We ran PBEsol on tetragonal Ni₃P and found that its elastic constant C33 is 313 GPa, its elastic constant C44 is 68.1 GPa and its elastic constant C66 is 85.4 GPa.
We ran vdW-DF3-opt2 on half-Heusler BiGdPd and found that its elastic constant C33 is 131 GPa, its elastic constant C44 is 36.6 GPa and its elastic constant C66 is 36.6 GPa.
We ran optB86b-vdW on layered CoLiO₂ and found that its elastic constant C33 is 226 GPa, its elastic constant C44 is 64.6 GPa and its elastic constant C66 is 127 GPa.
When rock-salt EuSe (Fm-3m) is calculated with PBE0, the elastic constant C33 is 106 GPa, the elastic constant C44 is 23.1 GPa and the elastic constant C66 is 23.1 GPa. In experiments on it, the C44 is 22.8 GPa (NaCl type, single crystal).
We ran SCAN on calcite (CCaO₃) and found that its elastic constant C33 is 90.6 GPa, its elastic constant C44 is 32.8 GPa and its elastic constant C66 is 43.8 GPa. In experiments on CCaO3 (R-3c), the C33 is 80.1 GPa (calcite, single crystal, 298 K), the C44 is 33.5 GPa (calcite) and the C66 is 43.3 GPa (calcite, single crystal).
When SrIn2As2 (P63/mmc) is calculated with revPBE, the elastic constant C33 is 77.1 GPa, the elastic constant C44 is 25.1 GPa and the elastic constant C66 is 28.4 GPa.
We ran r2SCAN+D3 on hexagonal NiS (remark: D3 may have made this false) and found that its elastic constant C33 is 188 GPa, its elastic constant C44 is 45.8 GPa and its elastic constant C66 is 58.4 GPa.
We ran revTPSS on defect stannite HgIn₂Te₄ and found that its elastic constant C33 is 33.4 GPa, its elastic constant C44 is 16.7 GPa and its elastic constant C66 is 23.3 GPa. Experimentally, it has a C33 of 44.7 GPa (defect stannite, single crystal, 77 K, ultrasonic), a C44 of 21.4 GPa (defect stannite, single crystal, ultrasonic pulse superposition) and a C66 of 24.1 GPa (defect stannite, single crystal, 77 K or room temperature, ultrasonic pulse superposition).